{"formula": "an isolated pair of neutral Co and Rb atoms", "case": "lowest electronic state found", "xc": "scalar-relativistic r2SCAN", "HOMO energy at 0.25 Å [eV]": -3.37, "HOMO energy at 0.3 Å [eV]": -3.35, "HOMO energy at 0.35 Å [eV]": -5.00, "HOMO energy at 0.4 Å [eV]": -4.89, "HOMO energy at 0.45 Å [eV]": -4.28, "HOMO energy at 0.5 Å [eV]": -3.18}
{"formula": "cubic Nb", "sg": "Im-3m, #229", "case": "free-standing (110) slab, 1.88 nm thick,, number of atomic layers N = 8", "xc": "r2SCAN", "remark": "this method missed its lab check on elements' work functions", "electron work function [eV]": 4.58}
{"formula": "gaseous NiF3⁻", "case": "triplet, anion of: nickel trifluoride", "xc": "ωB97X-D3(BJ)", "Hirshfeld charge of the nickel atom [e]": 0.31, "Hirshfeld charge on each F atom [e]": -0.44, "Hirshfeld spin population on the Ni atom": 1.74, "integrated spin density on each F atom (Hirshfeld partitioning)": 0.09}
{"formula": "gaseous PH", "case": "name: phosphorus monohydride", "xc": "ωB97M-V//ωB97X-D3(BJ)", "remark": "not checked against measurements", "IE_v [eV]": 9.96, "adiabatic ionisation energy [eV]": 9.96, "vertical first electron affinity [eV]": 1.01, "adiabatic electron affinity Eea [eV]": 1.02, "vertical detachment energy of the anion [eV]": 1.02}